When a nanosheet of MnSeTe (2L, parallel orientation, Se eclipsing Se) is calculated with r2SCAN+rVV10, the density of states within about 0.2 eV of the Fermi level is 0.364 states/eV per atom, the spin polarisation near the Fermi level is 77.14 %, the largest spin moment on one atom is 3.566 μB and the binding energy of the two layers is 0.374 J/m².

We ran MACE-MPA-0 (machine-learned potential) on ReB in I41/amd and found that its volume is 10 Å³ per atom.